With r2SCAN+U+rVV10, we obtain for monoclinic Br2Cu3O6Se2 (space group C2/m) a mean Bader basin volume (Cu) of 10.8 Å³, a mean Bader basin volume (Se) of 16.3 Å³, a mean Bader basin volume (Br) of 34.5 Å³ and a mean Bader basin volume (O) of 12.6 Å³.
With DFT (r2SCAN), we obtain for monoclinic CO5Sc5 (space group C2/m) an interband ε2 (3 eV) of 3.3 and an interband ε2 (5 eV) of 2.8.
With r2SCAN shifted to the HSE06 gap, we obtain for akermanite Ca2MgO7Si2 a refractive index at long wavelengths of 1.64, an electronic permittivity of 2.68, a refractive index at 589 nm of 1.65, a birefringence at long wavelengths of 0.009, a birefringence at 589 nm of 0.009 and a Abbe number of 64. In the lab, Ca2MgO7Si2 (P-421m) shows a refractive index of 1.63 (akermanite, at 589 nm, single value for birefringent crystal) and a size of the birefringence of 0.008 (åkermanite).
Calculations on hexagonal As2NaRb5 (space group P6_3/mmc) with r2SCAN+rVV10 yield an energy above hull of 39 meV/atom, a cohesive energy of 1.84 eV/atom and a density of 3.02 g/cm³.
Calculations on triclinic Ag5AuTe6 (space group P-1) with r2SCAN+rVV10 yield a mean Bader basin volume (Ag) of 21.2 Å³, a mean Bader basin volume (Au) of 23.9 Å³ and a mean Bader basin volume (Te) of 30.4 Å³.
With hybrid DFT (HSE06), we obtain for rhombohedral BaF12Rb2Zn3 (space group R-3m) a calculated gap of one spin of 8.18 eV.
With DFT (r2SCAN), we obtain for tetragonal Pt9Sc2Ti (space group P4/mmm) an interband ε2 (0.5 eV) of 19, an interband ε2 (0.75 eV) of 22, an interband ε2 (1 eV) of 24, an interband ε2 (1.25 eV) of 30, an interband ε2 (1.5 eV) of 34 and an interband ε2 (2 eV) of 34.
With DFT (r2SCAN), we obtain for orthorhombic AuNbTa2 (space group Cmmm) a reflectance (450 nm) of 51 %, a reflectance (550 nm) of 58 %, a reflectance (633 nm) of 67 % and a reflectance (650 nm) of 68 %.
Calculations on TiAg2 (space group P6/mmm) with DFT (r2SCAN) yield an interband ε2 (0.5 eV) of 21, an interband ε2 (0.75 eV) of 17, an interband ε2 (1 eV) of 28, an interband ε2 (1.25 eV) of 47, an interband ε2 (1.5 eV) of 44 and an interband ε2 (2 eV) of 18.
Calculations on PtCu2Zn6 (space group P-3m1) with DFT (r2SCAN) yield a reflectance (450 nm) of 64 %, a reflectance (550 nm) of 63 %, a reflectance (633 nm) of 70 % and a reflectance (650 nm) of 72 %.
With r2SCAN+rVV10, we obtain for orthorhombic NiP2Rb2 (space group Cmcm) a mean Bader basin volume (Rb) of 27.9 Å³, a mean Bader basin volume (Ni) of 15.0 Å³ and a mean Bader basin volume (P) of 30.1 Å³.
Calculations on tetragonal Ga2Ir2Y (space group I4/mmm) with DFT (r2SCAN) yield a mean Bader charge (Y) of 1.86 e, a mean Bader charge (Ir) of -1.46 e and a mean Bader charge (Ga) of 0.52 e.